First-principles data

diffusion of the As interstitial or interstitialcy along the Σ13 (510)[001] symmetric tilt grain boundary in diamond-cubic Si, Q = 0 / HSE06 (remark: not checked against measurements) / energy of the segregated defect minus that of the same defect in bulk Si: -2.25 eV